{"formula": "InGaZnO4", "sg": "R3m, #160", "case": "Zn-site Sn, site fraction 1/4", "xc": "HSE06", "lattice parameter a [Å]": 3.330, "unit cell dimension c [Å]": 26.48, "mean dopant–neighbour distance over the 4 closest atoms [Å]": 2.219, "relative change in mean atomic volume [%]": 3.897}
{"formula": "B8 AlAs", "case": "Al-site B, site fraction 1/18", "xc": "r²SCAN", "lattice parameter a [Å]": 3.756, "unit cell dimension c [Å]": 5.941, "mean dopant–neighbour distance over the 6 closest atoms [Å]": 2.473, "relative change in mean atomic volume [%]": 0.537}